Computed values

Q: What does PBEsol on HSE06 geometries give for a tungsten atom occupying a hafnium lattice site in monoclinic hafnium oxide in P2$_1$/c (charge state 0, total spin 1, approximate point group C1)?
A: The net spin on all the Hf atoms is 0.12 electrons, the net spin on all the O atoms is 0.50 electrons and the net spin on all the W atoms is 1.38 electrons.